DFT results

amorphous SiO2 with 4.1 OH per nm², bis(N,N'-diisopropylacetamidinato)manganese adsorbed, 1.45 nm² cell
functional: r2SCAN+rVV10
remark: one patch of a glass that a learned potential made; the slab has a lower form
shortest manganese–oxygen distance, from the molecule to the surface: 2.21 Å
shortest nitrogen–hydrogen distance, from the molecule to the surface: 1.55 Å
percentage elongation of the most stretched Mn-N bond of the adsorbate: 10 %
net charge of the adsorbed molecule by Bader charge analysis: 0.22 e